{"formula": "Si2N2O", "case": "recoiling O atom, sinoite structure, axes c < b < a, bonded to 2 Si, 200-atom cell at 0 K, kicked about 3° off [100], 18° from pointing at a bonded neighbour, on a line that passes 0.5 Å from the Si atom 1.6 Å ahead, one trajectory after a recoil of 35.7 eV", "xc": "r2SCAN molecular dynamics", "displacement of the primary knock-on atom from its lattice site at 2.71 fs [Å]": 0.53, "displacement of the primary knock-on atom from its lattice site at 3.84 fs [Å]": 0.69, "displacement of the primary knock-on atom from its lattice site at 5.9 fs [Å]": 0.83, "displacement of the primary knock-on atom from its lattice site at 8.6 fs [Å]": 0.93, "displacement of the primary knock-on atom from its lattice site at 12.56 fs [Å]": 1.13, "displacement of the primary knock-on atom from its lattice site at 19.15 fs [Å]": 1.56}